pyridine adsorbed on hydroxylated wurtzite ZnO(0001), with 5.6 bridging OH per nm², associative (non-dissociative) adsorption at 0.92 nm⁻²; r2SCAN+rVV10 (remark: the slab has an unscreened polarization field; a bond of the surface opens); min. d(N–Zn), adsorbate N to surface Zn: 2.12 Å